rhombohedral KRaCl3 in R-3 by HSE06 => calculated band gap 6.19 eV
tetragonal Zr6IrAu in I4/mmm by r2SCAN => calculated band gap 0.00 eV
monoclinic Ba3CuU2S9 in Cm by HSE06 => calculated band gap 1.19 eV
cubic LaYIn4 in F-43m by r2SCAN => calculated band gap 0.00 eV
tetragonal La2Pt2Te in P4/mbm by r2SCAN+rVV10 => calculated band gap 0.00 eV
trigonal KZnAsCl6 in P312 by HSE06 => calculated band gap 4.41 eV
orthorhombic Ag2ZnScF7 in Imm2 by GW (G₀W₀@r2SCAN) => calculated band gap 5.41 eV
hexagonal LuAgSn in P6_3mc by HSE06 => calculated band gap 0.00 eV
monoclinic C11H11NO2 in P2_1 by HSE06 => calculated band gap 4.80 eV
monoclinic Ba6AuN3 in P2_1/m by HSE06 => calculated band gap 0.00 eV
Sr2AcPaAs4 in P2/m by HSE06 => calculated band gap 0.68 eV
tetragonal Rb2NaAuF6 in I4/m by HSE06 => calculated band gap 3.43 eV
monoclinic Li3Lu(BO3)2 in P2_1/c by r2SCAN => calculated band gap 5.35 eV
orthorhombic VCr2Ir5 in Immm by r2SCAN => calculated band gap 0.00 eV
monoclinic CsCeVS4 in P2_1/m by HSE06 => calculated band gap 1.62 eV
monoclinic Sr2N2Br in C2/c by HSE06 => calculated band gap 0.98 eV